[RPBE] W_Cu substitutional defect at the Σ5(210)[001] STGB in fcc Cu, GB coverage: 1 W/(0.14 nm²), loading: tension along the GB normal, T: 0 K, lateral lattice: fixed, bicrystal: 30 sites, min. width: 3.6 Å, GB spacing: 12 Å (remark: not checked against measurements; usually a few % past an instability): ideal tensile strength (the highest normal stress) = 16.6 GPa
[PBEsol] Pd2Al3 [P-3m1], D513 structure, in tension along [2-1-10], other stresses relaxed (remark: the same calculation in r2SCAN missed its lab check; in r2SCAN an instability sets in before the peak): ideal tensile strength (first peak of the true stress) = 20.8 GPa
[PBEsol] W [Im-3m, no. 229], ordered Y-for-W substitution (1 per 16 W sites), neutral W15Y supercell, space group Pm-3m, uniaxial tension along [100], transverse stresses relaxed (remark: not checked against measurements; earlier instabilities weren't tested): ideal tensile strength (first peak of the true stress) = 26.5 GPa, engineering tensile strain at the peak stress = 15 %, change in the ideal tensile strength from the pure host's = -11.3 %
[RPBE] CoAl [Pm-3m, no. 221], under uniaxial tension along [110], all other stress components relaxed (remark: the same calculation in r2SCAN missed its lab check; in r2SCAN an instability sets in before the peak): ideal tensile strength (first peak of the true stress) = 32.6 GPa